{"compound": "InAlPSb", "space_group": "Pmc2_1", "method": "PET-OMat-S (machine-learned potential)", "remark": "without LO-TO splitting", "highest zone-center phonon [cm-1]": 358}
{"compound": "GaSiCN", "space_group": "P3m1", "method": "DFT (PBEsol)", "remark": "without LO-TO splitting", "highest zone-center phonon [cm-1]": 777}
{"compound": "TiIrRhPt", "space_group": "Pmmm", "system": "under uniaxial strain of +1.5% in the [100] direction", "method": "PET-OMAD-S (machine-learned potential)", "remark": "without LO-TO splitting", "highest zone-center phonon [cm-1]": 214}
{"compound": "Ag3AsSe4", "space_group": "P-43m", "method": "AM05", "remark": "without LO-TO splitting", "highest zone-center phonon [cm-1]": 215}
{"compound": "beta-tungstic oxide", "space_group": "Pbcn", "method": "hybrid DFT (HSE06)", "remark": "without LO-TO splitting", "highest zone-center phonon [cm-1]": 1111}
{"compound": "Mn2NiPt9", "space_group": "P-3m1", "method": "DFT (PBEsol)", "remark": "without LO-TO splitting", "highest zone-center phonon [cm-1]": 216}
{"compound": "Ba2LuPO6", "space_group": "Fm-3m", "system": "ε_biax = +1.6% in the (001) plane, all other strains zero", "method": "PET-MAD-S 1.6 (machine-learned potential)", "remark": "without LO-TO splitting", "highest zone-center phonon [cm-1]": 729}
{"compound": "GeSn6C", "space_group": "P3m1", "method": "DFT (r2SCAN)", "remark": "without LO-TO splitting", "highest zone-center phonon [cm-1]": 516}